non-polar orthorhombic (Pbcn) HfO2 with Al on 3.12% of the cation sites and F on 1.56% of the anion sites, stress-free, one quasi-random Hf31AlO63F cell
functional: r2SCAN+rVV10
average effective coordination number of Al: 5.7
mean bond length at Al sites: 1.931 Å
average effective coordination number of Hf: 5.8
mean bond length at Hf sites: 2.079 Å
average effective coordination number of O: 2.9
mean bond length at O sites: 2.072 Å